| crystal | space group | case | theory | remark | result |
|---|---|---|---|---|---|
| Fe3Co8Ni2 | C2/m | - | r2SCAN | - | DOS near EF (about ±0.4 eV) 0.772 states/eV per atom; spin polarization P close to the Fermi level -66.19 %; largest on-site spin moment 2.850 μB |
| Ni2Ru5 | R-3m | (11-20) surface, 6.6 Å thick | PBEsol | - | vacuum work function 4.56 eV |
| In3Al2N5 | Imm2 | neutral In vacancy (site 2 of 2), 30-atom cell | PBEsol | - | net μ_spin per cell 3 μB; largest on-site spin moment 0.550 μB |
| Ta2Se | P4/nmm | nanosheet, 1-layer | rVV10 | - | ΔHf -0.32 eV atom⁻¹ |
| perovskite VLaO3 | Pnma | arsenic dopant on an oxygen site (5-fold site), 1 of 24 replaced | PBEsol | not the ground state | substitution energy E_sub 6.71 eV |
| NiPdCo | P3m1 | - | MACE-MPA-0 (machine-learned potential) | - | C44 59.83 GPa; Poisson's ratio (Voigt–Reuss–Hill average) 0.322 |
| Al4Ga2N5As | Cm | - | r2SCAN | - | DOS near EF (about ±0.4 eV) 0.031 states/eV per atom |
| PtNiAgAl3 | P3m1 | (11-20) surface, 5.8 Å film | PET-OMat-S (machine-learned potential) | - | specific surface energy 1.22 J/m² |
| GaZnAu6Ba2 | R-3m | - | PBEsol | - | C33 90.01 GPa; C44 16.98 GPa; Poisson's ratio (Voigt–Reuss–Hill average) 0.379; isotropic aggregate VP 2.998 km s⁻¹; transverse elastic wave velocity in the polycrystal 1.322 km s⁻¹; θD from the mean sound velocity 154.8 K |
| ordered LaTe0.75S0.25 | R-3m | - | PET-OMat-S (machine-learned potential) | - | Voigt–Reuss–Hill shear modulus 26.06 GPa; aggregate Young's modulus Y (VRH) 67.96 GPa; C11 89.44 GPa; C12 32.86 GPa; C13 49.19 GPa; C33 79.69 GPa |
| Mg2Pd5Al | Pbam | (100) surface, 10.8 Å film | vdW-DF2 | - | vacuum work function 4.46 eV |
| Sn2PtSe6 | R-3 | sheet, 1 layer | vdW-DF3-opt2 | - | CBM effective mass 0.64 mₑ |